DFT results

tetragonal Rb2NaLiTe2 in P-4m2 was studied in PET-MAD-S 1.6 (machine-learned potential), where its bulk elastic modulus equals 19 GPa.

Within r²SCAN, tetragonal Zn3Se2S in I-4m2 is found to have a VRH shear modulus G of 32.49 GPa, a VRH-averaged elastic modulus E of 84.52 GPa, a single-crystal elastic constant C11 of 122.8 GPa, a single-crystal elastic constant C12 of 32.14 GPa, a single-crystal elastic constant C13 of 57.18 GPa and a single-crystal elastic constant C33 of 96.80 GPa.

Within GGA-PBEsol, orthorhombic Fe3Co3Ni2 in Fmmm is found to have a bulk elastic modulus of 213 GPa.

Within HSE12s, tetragonal ScRhPtIn (100) in I-4m2 (8.5 Å thick) is found to have a theoretical band gap of 0.00 eV.

orthorhombic Nb5VIrAu in Pmm2 was studied in DFT-LDA, where its D(E) averaged from about 0.4 eV below to about 0.4 eV above EF equals 1.007 states/eV per atom.

Within r²SCAN, tetragonal NbNi2Si2 (100) in I4/mmm (3.6 Å thick) is found to have an average nearest-neighbour interatomic distance of 2.280 Å, a geometric slab thickness excluding atomic radii of 2.175 Å and a min. internuclear distance of 2.209 Å.

Within rMS-RPBEl, triclinic In3Si3PTe8 in P1 (intermediate pair configuration) (remark: doubtful: the moment doesn't fit the electron count, so bands are partly filled on this k-mesh) is found to have a total spin moment per cell of 0.738 Bohr magnetons and a largest single-site spin moment (m_max) of 0.050 Bohr magnetons.

The (100) surface of Cs2PdS2 in Cmc21 (5.5 Å film) was studied in r²SCAN, where its work function Φ equals 2.12 eV.

Within GGA-PBEsol, a neutral Mn vacancy in Mn2Fe3Ni5 in P2/m (30-atom cell) (remark: doubtful: the cells may be in different spin or electronic states, so their differences needn't come from the stated change) is found to have a D(E) averaged from about 0.4 eV below to about 0.4 eV above EF of 1.008 states/eV per atom.

hexagonal Ta3NiS6 in P6322 was studied in PBEsol+DMFT, where its largest paramagnetic-state d-shell local moment at long times equals 0.591 Bohr magnetons and its largest instantaneous d-electron local moment equals 1.101 Bohr magnetons.

Within HISS, Sn_Si (q = 0) (site 5 of 5) in orthorhombic Si5GeSn4 in Imm2 (supercell size: 30 atoms) is found to have a theoretical largest gap near EF of 0.835 eV and a theoretical energy of the lowest unoccupied state relative to the highest occupied state of 0.835 eV.

Within GGA-PBEsol, cubic Pd2Si (111) in Fm-3m (13.1 Å thick) is found to have a D(E) averaged from about 0.2 eV below to about 0.2 eV above EF of 0.431 states/eV per atom.

Within r²SCAN, Te_Ga in WZ GaAs (1 out of 18) (remark: doubtful) is found to have a ΔE_sub of 3.48 eV.

HgZn3S3Se in Cm was studied in GGA-PBEsol, where its cell parameter a equals 6.745 Å, its unit-cell parameter b equals 3.895 Å, its c lattice constant equals 13.22 Å, its ρ equals 5.551 g/cc, its average nearest-neighbour interatomic distance equals 2.365 Å and its mean Se–neighbor distance (4 nearest neighbors) equals 2.558 Å.

Within r2SCAN+rVV10, Fe substituting for Ti in L12 TiAl3 in Pm-3m (1 in 8) is found to have a D(E) averaged from about 0.4 eV below to about 0.4 eV above EF of 0.487 states/eV per atom, a spin polarization near EF of -7.50 %, a total spin moment per cell of 3.325 Bohr magnetons and a largest single-site spin moment (m_max) of 2.662 Bohr magnetons.

Within GGA-PBEsol, tetragonal CoNi3Cu2 (110) in P4mm (5.2 Å thick) is found to have a magnetic moment per atom of 0.64 μ_B/atom.

Within mBEEF, H_i (q = 0) in trigonal BaIrGaO6 in P312 (27-atom supercell, elemental reference states) (remark: doubtful: it includes the strain energy of another functional's geometry) is found to have a formation enthalpy of -1.36 eV.

Zn substituting for Pd in PdSe2 in Pa-3 (1 in 8) was studied in AM05 (remark: doubtful: it includes the strain energy of another functional's geometry), where its ΔE_sub equals 0.12 eV.

Within r²SCAN, monoclinic Ti8AlSb2 (100) in C2/m (13.3 Å thick) (remark: doubtful: it includes the strain energy of another functional's geometry) is found to have an E_surf of 1.31 J m⁻².

Within HISS, Sn_Ti (q = 0) in a sheet of ZrTiSnS6 (supercell size: 36 atoms) is found to have an IP of 7.49 eV.

tetragonal VNi2Al (110) in P4/mmm (3.7 Å thick) was studied in PBEsol+SOC, where its magnetic moment per atom equals 0.19 μ_B/atom.

Within r²SCAN, monoclinic LiSrMgSiN3 in C2/m is found to have a formation energy per atom of -1.19 eV/atom.

Within r²SCAN, Li_Pd in cubic Ti6PdAu in Pm-3 (1 out of 4) is found to have a ΔE_sub of 2.83 eV.

P_i (q = 0) in rhombohedral In8PAs3Sb4 in R3m (48-atom supercell, elemental reference states) was studied in GGA-PBEsol, where its formation enthalpy equals 1.75 eV.